MgO (magnesia) [Fm-3m, cubic], Al_Mg–V_Mg, charge +1, spin 1, about C2v symmetry, nucleus: Mg with 6 O at 2.05 to 2.14 Å, 2.14 Å from the atom with the most spin, mean of 4 alike by PBEsol on HSE06 geometries (remark: the isotropic part lacks core polarization) => A_iso(²⁵Mg) 0.97 MHz, ²⁵Mg axial hyperfine parameter b (A∥ = a + 2b) -0.05 MHz